Simulation summary

When KNa2N9 (space group C2/m) is calculated with DFT (PBEsol), the average electron effective mass is 1.22 mₑ. When the V_Se⁰ defect in a sheet of HfSSe (supercell of 36 atoms) is calculated with DFT-LDA, the WF is 5.09 eV. We ran r2SCAN+rVV10 on CdMg3S3Se (space group R3m) and found that its hole conductivity effective mass (directional harmonic mean) is 0.624 mₑ. When O substituting for N (next to 2 In and 4 Sc) in ScInN2 (space group P4/mmm) (1 in 16) is calculated with DFT (r2SCAN), the energy of substitution is -2.45 eV.